Computed values

r²SCAN+rVV10 run on Sr10As4O3 (I4/mmm) finished: arsenic 4s occupation number per atom = 1.8, arsenic 4s band centre (filled states only, Fermi level at zero) = -11.38 eV, arsenic 4p occupation number per atom = 4.9, arsenic 4p band centre (filled states only, Fermi level at zero) = -3.38 eV, oxygen 2p occupation number per atom = 5.4, oxygen 2p band centre (filled states only, Fermi level at zero) = -5.72 eV
r²SCAN run on CaPt₅P (P4/mmm) finished: platinum 5d occupation number per atom = 9.0, platinum 5d band centre (filled states only, Fermi level at zero) = -3.15 eV, phosphorus 3p occupation number per atom = 3.4, phosphorus 3p band centre (filled states only, Fermi level at zero) = -6.15 eV
r²SCAN run on CaPd₄As₃ (P4/mmm) finished: palladium 4d occupation number per atom = 9.3, palladium 4d band centre (filled states only, Fermi level at zero) = -3.33 eV, arsenic 4s occupation number per atom = 1.6, arsenic 4s band centre (filled states only, Fermi level at zero) = -11.90 eV, arsenic 4p occupation number per atom = 3.7, arsenic 4p band centre (filled states only, Fermi level at zero) = -4.36 eV
r²SCAN run on Sc₂CoP (Amm2) finished: scandium 3d occupation number per atom = 1.9, scandium 3d band centre (filled states only, Fermi level at zero) = -2.13 eV, cobalt 3d occupation number per atom = 7.9, cobalt 3d band centre (filled states only, Fermi level at zero) = -2.03 eV, phosphorus 3p occupation number per atom = 4.1, phosphorus 3p band centre (filled states only, Fermi level at zero) = -3.97 eV
r²SCAN run on Ca₂Ni₂GeSi (P4mm) finished: silicon 3p occupation number per atom = 3.6, silicon 3p band centre (filled states only, Fermi level at zero) = -2.95 eV
r²SCAN+rVV10 run on C28H24CoN4O10 (P-1) finished: nitrogen 2p occupation number per atom = 2.1, occupied N 2p band centre relative to the VBM = -7.74 eV, hydrogen 1s occupation number per atom = 0.6, occupied H 1s band centre relative to the VBM = -7.41 eV, cobalt 3d occupation number per atom = 7.2, occupied Co 3d band centre relative to the VBM = -1.75 eV
r²SCAN+rVV10 run on Cu₂InSnSe₄ (I4̄2m) finished: copper 3d occupation number per atom = 9.8, copper 3d band centre (filled states only, Fermi level at zero) = -2.48 eV, indium 5s occupation number per atom = 1.1, indium 5s band centre (filled states only, Fermi level at zero) = -7.14 eV, indium 5p occupation number per atom = 1.6, tin 5s occupation number per atom = 1.7
r²SCAN run on BaYRh4 (F-43m) finished: barium 5p occupation number per atom = 5.8, barium 5p band centre (filled states only, Fermi level at zero) = -12.86 eV, yttrium 4d occupation number per atom = 2.1, yttrium 4d band centre (filled states only, Fermi level at zero) = -2.28 eV, rhodium 4d occupation number per atom = 8.4, rhodium 4d band centre (filled states only, Fermi level at zero) = -2.07 eV